Relaxed structures from a DFT study of the etch step *In + *OH + HBr(g) → *In-Br + H2O(g) (HBr turning OH into H2O) on hydroxylated bixbyite In2O3(111), with 3.4 bridging OH per nm²

They can include metastable forms, forms that only their symmetry keeps from distorting, and reference structures, such as a clean host or a free molecule. Many lattices were held, and may come from another functional. Learned potentials proposed many of the starting structures, and made any amorphous part.

A slab (1 Br, 13 H, 48 In and 78 O atoms), relaxed in r2SCAN+rVV10 with the first 49 atoms held:
140
Lattice="14.3236 0 0 -7.1618 12.4046 0 0 0 25" pbc="T T F"
H 4.276 0.312 6.001
H 11.913 3.546 6
H 5.291 8.563 6
H 0.086 6.326 6.257
H -1.729 9.163 6.256
H 1.632 9.319 6.257
O 4.125 0.157 6.938
O 12.12 3.493 6.937
O 5.232 8.755 6.94
O -0.043 6.332 7.211
O 1.694 9.202 7.211
O -1.659 9.272 7.21
O 3.449 5.996 7.622
O -3.697 6.417 7.621
O 0.241 12.394 7.621
O 8.838 3.029 7.812
O 5.363 3.233 7.812
O 7.277 6.14 7.812
O 10.528 0.131 7.859
O 2.008 3.218 7.858
O 8.942 9.053 7.859
In -1.904 5.331 8.169
In 3.492 8.091 8.17
In -1.595 11.385 8.169
In 3.666 1.933 8.328
In 7.031 1.986 8.265
In 10.812 2.209 8.328
In 9.084 5.096 8.264
In 5.364 5.319 8.264
In 7 8.26 8.328
In -0.003 8.269 8.389
In 1.7 5.216 8.525
In -3.497 8.32 8.525
In 1.79 11.269 8.525
In 0.347 2.245 8.673
In -5.394 10.978 8.673
In 5.04 11.583 8.672
O 1.87 0.644 8.817
O 12.826 1.298 8.816
O 6.782 10.46 8.818
O -0.257 4.351 9.133
O 3.517 10.007 9.134
O -3.268 10.448 9.133
O 5.279 0.783 9.196
O 11.002 4.181 9.196
O 5.197 7.437 9.195
O -1.653 7.294 9.305
O 1.667 7.327 9.305
O -0.021 10.185 9.306
O 7.315 2.262 10.328
O 5.459 4.955 10.341
O 8.704 5.224 10.33
O 10.54 1.834 10.531
O 3.48 2.343 10.541
O 7.46 8.218 10.557
O 1.948 4.882 10.697
O -3.912 8.28 10.72
O 1.953 11.65 10.692
O 5.245 11.654 10.848
O 0.292 2.018 10.861
O -5.551 11.127 10.865
In 6.862 10.199 11.132
In 2.054 0.867 11.19
In 5.41 1.297 11.21
In 12.535 1.348 11.176
In 10.481 4.01 11.191
In 5.573 7.072 11.214
In 0.001 4.151 11.34
In -3.548 10.331 11.341
In 3.552 10.332 11.326
In 7.165 4.144 11.38
In 8.741 1.195 11.478
In 3.821 4.223 11.483
In 1.789 6.926 11.47
In 8.911 6.988 11.525
In -2.056 7.388 11.468
In 0.259 10.496 11.467
O -0.297 6.247 11.806
O 1.893 9.021 11.786
O -1.6 9.537 11.819
O 5.184 9.04 11.948
O -1.941 3.386 11.958
O -3.265 12.38 11.97
O 6.868 0.079 12.134
O 10.79 5.889 12.099
O 3.79 6.417 12.148
O 5.606 3.055 12.397
O 8.879 3.331 12.405
O 7.044 6.07 12.414
O 12.636 0.941 13.329
O 7.112 10.548 13.269
O 1.658 0.966 13.35
O 9.124 0.85 13.489
O 0.28 3.945 13.512
O 3.346 4.071 13.498
O 3.591 10.67 13.509
O 9.11 7.488 13.639
O -3.876 10.182 13.566
O -1.989 7.56 13.7
O 0.394 10.262 13.732
O 1.523 6.967 13.756
In 2.065 9.083 14.01
In -1.671 3.035 14.122
In -0.331 6.088 14.051
In 5.301 9.427 14.111
In -1.673 9.612 14.067
In -3.643 12.341 14.139
In 10.682 6.148 14.247
In -0.019 0.036 14.25
In 7.314 0.003 14.345
In 3.498 6.064 14.348
In 8.619 9.408 14.277
In 10.823 0.173 14.501
In 1.898 2.94 14.495
In 8.951 2.912 14.479
In 5.232 3.169 14.478
In 7.285 6.285 14.501
O -1.959 5.004 14.823
O 3.763 8.151 14.823
O -1.777 11.592 14.796
O 7.035 2.114 14.934
O 8.949 5.011 14.947
O 5.479 5.249 14.932
O 6.906 8.34 15.009
O 3.675 1.834 15.083
O 10.897 2.266 15.077
O 0.027 1.945 15.449
O -5.569 11.36 15.429
O 5.456 11.461 15.432
O 2.169 4.806 15.707
O 1.913 11.895 15.708
O -3.579 7.252 16.298
Br -0.468 8.281 16.334
H -0.126 1.956 16.401
H -2.633 7.499 16.443
H 5.512 11.327 16.385
H -5.539 11.397 16.392
H 2.223 4.86 16.665
H 1.837 11.875 16.667
H -3.79 6.596 16.974

A slab (1 Br, 11 H, 48 In and 77 O atoms), relaxed in r2SCAN+rVV10 with the first 49 atoms held:
137
Lattice="14.3236 0 0 -7.1618 12.4046 0 0 0 25" pbc="T T F"
H 4.276 0.312 6.001
H 11.913 3.546 6
H 5.291 8.563 6
H 0.086 6.326 6.257
H -1.729 9.163 6.256
H 1.632 9.319 6.257
O 4.125 0.157 6.938
O 12.12 3.493 6.937
O 5.232 8.755 6.94
O -0.043 6.332 7.211
O 1.694 9.202 7.211
O -1.659 9.272 7.21
O 3.449 5.996 7.622
O -3.697 6.417 7.621
O 0.241 12.394 7.621
O 8.838 3.029 7.812
O 5.363 3.233 7.812
O 7.277 6.14 7.812
O 10.528 0.131 7.859
O 2.008 3.218 7.858
O 8.942 9.053 7.859
In -1.904 5.331 8.169
In 3.492 8.091 8.17
In -1.595 11.385 8.169
In 3.666 1.933 8.328
In 7.031 1.986 8.265
In 10.812 2.209 8.328
In 9.084 5.096 8.264
In 5.364 5.319 8.264
In 7 8.26 8.328
In -0.003 8.269 8.389
In 1.7 5.216 8.525
In -3.497 8.32 8.525
In 1.79 11.269 8.525
In 0.347 2.245 8.673
In -5.394 10.978 8.673
In 5.04 11.583 8.672
O 1.87 0.644 8.817
O 12.826 1.298 8.816
O 6.782 10.46 8.818
O -0.257 4.351 9.133
O 3.517 10.007 9.134
O -3.268 10.448 9.133
O 5.279 0.783 9.196
O 11.002 4.181 9.196
O 5.197 7.437 9.195
O -1.653 7.294 9.305
O 1.667 7.327 9.305
O -0.021 10.185 9.306
O 7.32 2.265 10.325
O 5.472 4.954 10.339
O 8.707 5.225 10.33
O 10.54 1.83 10.529
O 3.481 2.345 10.541
O 7.464 8.221 10.561
O 1.943 4.882 10.699
O -3.913 8.281 10.725
O 1.954 11.649 10.689
O 5.236 11.653 10.848
O 0.291 2.023 10.863
O -5.553 11.128 10.864
In 6.855 10.204 11.128
In 2.052 0.871 11.192
In 5.409 1.302 11.208
In 12.536 1.346 11.177
In 10.478 3.996 11.183
In 5.585 7.073 11.212
In -0.005 4.159 11.347
In -3.549 10.334 11.34
In 3.542 10.323 11.337
In 7.171 4.145 11.381
In 8.739 1.191 11.475
In 3.826 4.227 11.481
In 1.798 6.924 11.469
In 8.914 6.99 11.527
In -2.052 7.392 11.467
In 0.263 10.495 11.465
O -0.314 6.251 11.823
O 1.888 9.015 11.796
O -1.602 9.525 11.822
O 5.183 9.04 11.945
O -1.945 3.385 11.963
O -3.265 12.381 11.97
O 6.864 0.084 12.127
O 10.794 5.886 12.073
O 3.814 6.402 12.136
O 5.612 3.059 12.395
O 8.882 3.333 12.408
O 7.07 6.081 12.418
O 12.636 0.936 13.326
O 7.102 10.552 13.262
O 1.655 0.964 13.351
O 9.126 0.848 13.483
O 0.273 3.946 13.523
O 3.351 4.061 13.498
O 3.573 10.654 13.521
O -3.882 10.184 13.558
O 1.559 6.92 13.696
O 9.15 7.479 13.687
O -2.022 7.559 13.746
O 0.392 10.287 13.697
In -1.666 3.028 14.126
In -0.311 6.103 14.082
In 2.022 9.051 14.058
In 5.283 9.419 14.109
In -1.661 9.609 14.058
In -3.644 12.336 14.138
In 10.694 6.085 14.19
In 7.312 0.001 14.341
In 14.301 0.035 14.252
In 3.509 6.055 14.342
In 8.607 9.417 14.254
In 10.82 0.161 14.498
In 1.898 2.938 14.497
In 8.956 2.896 14.481
In 5.232 3.163 14.476
In 7.294 6.278 14.509
O -1.959 5.008 14.828
O 3.76 8.135 14.824
O -1.781 11.576 14.805
O 7.036 2.109 14.93
O 8.97 5.005 14.929
O 5.493 5.24 14.925
O 6.907 8.337 14.986
O 3.678 1.826 15.08
O 10.902 2.258 15.071
O -5.573 11.356 15.426
O 5.455 11.456 15.431
O 0.026 1.943 15.452
O 2.177 4.801 15.7
O 1.903 11.914 15.709
Br -0.075 8.244 16.164
H -0.131 1.955 16.403
H 5.505 11.326 16.386
H -5.552 11.391 16.389
H 2.173 4.89 16.658
H 1.83 11.878 16.667

A slab (1 Br, 13 H, 48 In and 78 O atoms), relaxed in r2SCAN+rVV10 with the first 49 atoms held:
140
Lattice="14.3236 0 0 -7.1618 12.4046 0 0 0 25" pbc="T T F"
H 4.276 0.312 6.001
H 11.913 3.546 6
H 5.291 8.563 6
H 0.086 6.326 6.257
H -1.729 9.163 6.256
H 1.632 9.319 6.257
O 4.125 0.157 6.938
O 12.12 3.493 6.937
O 5.232 8.755 6.94
O -0.043 6.332 7.211
O 1.694 9.202 7.211
O -1.659 9.272 7.21
O 3.449 5.996 7.622
O -3.697 6.417 7.621
O 0.241 12.394 7.621
O 8.838 3.029 7.812
O 5.363 3.233 7.812
O 7.277 6.14 7.812
O 10.528 0.131 7.859
O 2.008 3.218 7.858
O 8.942 9.053 7.859
In -1.904 5.331 8.169
In 3.492 8.091 8.17
In -1.595 11.385 8.169
In 3.666 1.933 8.328
In 7.031 1.986 8.265
In 10.812 2.209 8.328
In 9.084 5.096 8.264
In 5.364 5.319 8.264
In 7 8.26 8.328
In -0.003 8.269 8.389
In 1.7 5.216 8.525
In -3.497 8.32 8.525
In 1.79 11.269 8.525
In 0.347 2.245 8.673
In -5.394 10.978 8.673
In 5.04 11.583 8.672
O 1.87 0.644 8.817
O 12.826 1.298 8.816
O 6.782 10.46 8.818
O -0.257 4.351 9.133
O 3.517 10.007 9.134
O -3.268 10.448 9.133
O 5.279 0.783 9.196
O 11.002 4.181 9.196
O 5.197 7.437 9.195
O -1.653 7.294 9.305
O 1.667 7.327 9.305
O -0.021 10.185 9.306
O 5.457 4.939 10.329
O 8.721 5.177 10.346
O 7.336 2.215 10.351
O 3.471 2.354 10.52
O 7.463 8.2 10.526
O 10.54 1.824 10.563
O 1.936 4.896 10.696
O -3.903 8.267 10.695
O 1.95 11.652 10.722
O 0.293 2.026 10.85
O -5.561 11.144 10.846
O 5.268 11.644 10.848
In 2.056 0.876 11.161
In 5.403 1.301 11.199
In 12.545 1.343 11.167
In 10.498 4.023 11.215
In 5.574 7.057 11.21
In 6.892 10.175 11.17
In 0.004 4.149 11.321
In -3.584 10.328 11.311
In 3.577 10.321 11.32
In 7.163 4.104 11.386
In 3.809 4.232 11.468
In 1.785 6.956 11.479
In 8.908 6.966 11.478
In -2.058 7.38 11.463
In 0.265 10.489 11.482
In 8.768 1.173 11.578
O -0.284 6.261 11.794
O 1.874 9.05 11.838
O -1.6 9.532 11.788
O 5.207 9.024 11.944
O -1.926 3.388 11.955
O -3.264 12.386 11.952
O 10.841 5.907 12.144
O 3.76 6.431 12.129
O 6.853 0.067 12.163
O 5.567 3.052 12.376
O 8.901 3.255 12.426
O 6.999 6.006 12.395
O 12.677 0.949 13.312
O 1.645 1.003 13.306
O 7.21 10.474 13.305
O 0.271 3.958 13.503
O 3.308 4.102 13.481
O 9.025 7.457 13.487
O -3.909 10.179 13.462
O 3.656 10.685 13.459
O 9.073 0.729 13.692
O -1.871 7.608 13.806
O 1.483 7.033 13.85
O 0.33 10.267 13.897
In -0.329 6.044 13.991
In -1.808 9.665 13.97
In -1.676 3.066 14.121
In 2.112 9.169 14.065
In 5.386 9.407 14.118
In -3.738 12.349 14.105
In -7.131 12.4 14.214
In 7.134 0.084 14.333
In 3.485 6.089 14.343
In 10.66 6.334 14.35
In 10.946 0.159 14.469
In 8.962 2.949 14.522
In 1.885 2.955 14.503
In 5.186 3.22 14.458
In 7.281 6.28 14.478
In 8.756 9.283 14.472
O 7.002 2.205 14.836
O -1.99 5.059 14.815
O 3.812 8.147 14.757
O -1.923 11.572 14.835
O 8.965 5.043 14.938
O 5.451 5.272 14.927
O 10.911 2.251 15.042
O 3.661 1.847 15.06
O 6.931 8.298 15.073
O 0.036 1.951 15.421
O -5.464 11.412 15.41
O 5.588 11.454 15.381
O 2.15 4.81 15.721
O -4.062 8.154 15.704
H 5.521 11.336 16.337
H -0.11 1.955 16.374
H -5.393 11.545 16.362
Br 2.68 10.955 16.523
H -0.966 11.797 16.539
H -4.188 8.018 16.649
O -0.124 12.282 16.631
H 2.317 4.788 16.669
H 0.573 11.66 16.917

A slab (1 Br, 13 H, 48 In and 78 O atoms), relaxed in r2SCAN+rVV10 with the first 49 atoms held:
140
Lattice="14.3236 0 0 -7.1618 12.4046 0 0 0 25" pbc="T T F"
H 4.276 0.312 6.001
H 11.913 3.546 6
H 5.291 8.563 6
H 0.086 6.326 6.257
H -1.729 9.163 6.256
H 1.632 9.319 6.257
O 4.125 0.157 6.938
O 12.12 3.493 6.937
O 5.232 8.755 6.94
O -0.043 6.332 7.211
O 1.694 9.202 7.211
O -1.659 9.272 7.21
O 3.449 5.996 7.622
O -3.697 6.417 7.621
O 0.241 12.394 7.621
O 8.838 3.029 7.812
O 5.363 3.233 7.812
O 7.277 6.14 7.812
O 10.528 0.131 7.859
O 2.008 3.218 7.858
O 8.942 9.053 7.859
In -1.904 5.331 8.169
In 3.492 8.091 8.17
In -1.595 11.385 8.169
In 3.666 1.933 8.328
In 7.031 1.986 8.265
In 10.812 2.209 8.328
In 9.084 5.096 8.264
In 5.364 5.319 8.264
In 7 8.26 8.328
In -0.003 8.269 8.389
In 1.7 5.216 8.525
In -3.497 8.32 8.525
In 1.79 11.269 8.525
In 0.347 2.245 8.673
In -5.394 10.978 8.673
In 5.04 11.583 8.672
O 1.87 0.644 8.817
O 12.826 1.298 8.816
O 6.782 10.46 8.818
O -0.257 4.351 9.133
O 3.517 10.007 9.134
O -3.268 10.448 9.133
O 5.279 0.783 9.196
O 11.002 4.181 9.196
O 5.197 7.437 9.195
O -1.653 7.294 9.305
O 1.667 7.327 9.305
O -0.021 10.185 9.306
O 7.33 2.252 10.33
O 5.459 4.935 10.328
O 8.72 5.195 10.341
O 3.476 2.356 10.531
O 7.448 8.214 10.542
O 10.545 1.831 10.556
O 1.948 4.883 10.691
O -3.911 8.273 10.697
O 1.962 11.649 10.72
O 0.305 2.031 10.848
O -5.562 11.138 10.861
O 5.247 11.644 10.864
In 12.56 1.358 11.131
In 2.059 0.87 11.176
In 5.39 1.32 11.19
In 10.497 4.036 11.213
In 5.577 7.067 11.209
In 6.884 10.188 11.19
In 0.006 4.158 11.325
In -3.569 10.324 11.34
In 3.557 10.308 11.34
In 7.165 4.124 11.379
In 8.755 1.189 11.524
In 3.822 4.233 11.478
In 1.795 6.927 11.465
In 8.906 6.979 11.485
In -2.061 7.387 11.471
In 0.261 10.487 11.468
O -0.299 6.25 11.785
O 1.894 9.017 11.817
O -1.606 9.535 11.808
O -1.927 3.391 11.947
O 5.189 9.038 11.969
O -3.262 12.389 11.958
O 6.863 0.112 12.097
O 10.819 5.909 12.148
O 3.792 6.414 12.134
O 5.604 3.047 12.404
O 8.892 3.263 12.413
O 7.002 6.018 12.397
O 1.656 0.986 13.329
O 12.738 0.967 13.267
O 7.165 10.482 13.349
O 0.279 3.956 13.507
O 3.331 4.074 13.489
O 9.012 7.467 13.5
O -3.889 10.185 13.513
O 9.088 0.766 13.639
O 3.592 10.666 13.564
O 1.525 6.928 13.732
O 0.378 10.344 13.7
O -1.895 7.596 13.752
In -0.331 6.071 14.011
In -1.652 3.096 14.11
In 1.996 9.043 14.062
In 5.343 9.385 14.137
In -1.728 9.64 14.054
In -3.701 12.331 14.121
In 7.142 0.075 14.245
In 10.997 0.233 14.274
In 3.504 6.065 14.345
In 10.661 6.338 14.35
In -7.125 12.399 14.251
In 1.895 2.943 14.502
In 8.958 2.948 14.5
In 5.205 3.193 14.479
In 7.288 6.285 14.479
In 8.755 9.287 14.496
O -1.987 5.066 14.824
O 3.76 8.145 14.797
O -1.852 11.594 14.822
O 7.023 2.145 14.945
O 8.964 5.029 14.932
O 5.471 5.252 14.933
O 10.929 2.25 15.007
O 3.672 1.832 15.077
O 6.908 8.301 15.081
O 0.03 1.946 15.431
O 5.456 11.546 15.429
O -5.496 11.403 15.451
O 2.175 4.798 15.707
O -4.09 8.116 15.705
Br 0.211 8.659 16.325
O 0.9 11.87 16.297
H -0.116 1.966 16.384
H 0.636 10.929 16.439
H -5.414 11.529 16.403
H 5.472 11.505 16.392
H 2.194 4.873 16.666
H -4.029 8.065 16.664
H 0.43 12.381 16.969

A slab (1 Br, 11 H, 48 In and 77 O atoms), relaxed in r2SCAN+rVV10 with the first 49 atoms held:
137
Lattice="14.3236 0 0 -7.1618 12.4046 0 0 0 25" pbc="T T F"
H 4.276 0.312 6.001
H 11.913 3.546 6
H 5.291 8.563 6
H 0.086 6.326 6.257
H -1.729 9.163 6.256
H 1.632 9.319 6.257
O 4.125 0.157 6.938
O 12.12 3.493 6.937
O 5.232 8.755 6.94
O -0.043 6.332 7.211
O 1.694 9.202 7.211
O -1.659 9.272 7.21
O 3.449 5.996 7.622
O -3.697 6.417 7.621
O 0.241 12.394 7.621
O 8.838 3.029 7.812
O 5.363 3.233 7.812
O 7.277 6.14 7.812
O 10.528 0.131 7.859
O 2.008 3.218 7.858
O 8.942 9.053 7.859
In -1.904 5.331 8.169
In 3.492 8.091 8.17
In -1.595 11.385 8.169
In 3.666 1.933 8.328
In 7.031 1.986 8.265
In 10.812 2.209 8.328
In 9.084 5.096 8.264
In 5.364 5.319 8.264
In 7 8.26 8.328
In -0.003 8.269 8.389
In 1.7 5.216 8.525
In -3.497 8.32 8.525
In 1.79 11.269 8.525
In 0.347 2.245 8.673
In -5.394 10.978 8.673
In 5.04 11.583 8.672
O 1.87 0.644 8.817
O 12.826 1.298 8.816
O 6.782 10.46 8.818
O -0.257 4.351 9.133
O 3.517 10.007 9.134
O -3.268 10.448 9.133
O 5.279 0.783 9.196
O 11.002 4.181 9.196
O 5.197 7.437 9.195
O -1.653 7.294 9.305
O 1.667 7.327 9.305
O -0.021 10.185 9.306
O 7.325 2.233 10.342
O 5.451 4.94 10.334
O 8.719 5.195 10.341
O 10.546 1.833 10.55
O 3.477 2.351 10.529
O 7.454 8.209 10.532
O 1.942 4.889 10.697
O -3.91 8.272 10.696
O 1.955 11.648 10.71
O 0.294 2.024 10.853
O -5.562 11.143 10.853
O 5.266 11.645 10.854
In 2.056 0.876 11.176
In 5.407 1.294 11.205
In 12.544 1.345 11.168
In 10.497 4.035 11.215
In 5.568 7.064 11.212
In 6.891 10.18 11.181
In 0.003 4.147 11.321
In -3.584 10.331 11.32
In 3.576 10.33 11.322
In 7.162 4.119 11.384
In 8.762 1.187 11.528
In 3.816 4.224 11.48
In 1.788 6.939 11.47
In 8.904 6.976 11.481
In -2.061 7.385 11.464
In 0.262 10.483 11.468
O -0.288 6.259 11.79
O 1.89 9.034 11.802
O -1.61 9.528 11.783
O -1.928 3.389 11.953
O 5.199 9.031 11.959
O -3.265 12.386 11.96
O 6.861 0.057 12.143
O 10.841 5.916 12.149
O 3.765 6.429 12.147
O 5.59 3.042 12.396
O 8.891 3.289 12.414
O 6.994 6.02 12.397
O 12.674 0.943 13.315
O 1.648 0.992 13.325
O 7.193 10.479 13.329
O 0.271 3.954 13.504
O 3.32 4.087 13.489
O 9.023 7.471 13.49
O -3.898 10.195 13.493
O 3.629 10.675 13.492
O 9.094 0.78 13.583
O 1.487 7.008 13.835
O -1.87 7.616 13.816
O 0.342 10.226 13.812
In -0.337 6.043 13.985
In 2.101 9.127 14.007
In -1.795 9.675 13.976
In -1.68 3.071 14.119
In 5.37 9.407 14.131
In -3.7 12.349 14.127
In -7.144 12.401 14.238
In 7.216 0.027 14.321
In 3.49 6.075 14.354
In 10.655 6.336 14.355
In 10.916 0.187 14.452
In 1.888 2.945 14.5
In 8.954 2.943 14.504
In 5.211 3.185 14.476
In 7.281 6.282 14.479
In 8.753 9.289 14.49
O -1.993 5.063 14.815
O 3.783 8.158 14.8
O -1.836 11.597 14.813
O 7.022 2.128 14.911
O 8.957 5.039 14.929
O 5.459 5.25 14.928
O 10.907 2.274 15.026
O 3.664 1.843 15.076
O 6.916 8.297 15.077
O 0.027 1.947 15.428
O -5.481 11.411 15.43
O 5.504 11.46 15.415
O 2.153 4.806 15.722
O -4.087 8.138 15.717
H -0.12 1.958 16.381
H 5.487 11.36 16.374
H -5.402 11.536 16.383
Br 1.998 11.61 16.375
H 2.316 4.788 16.67
H -4.188 8.015 16.666
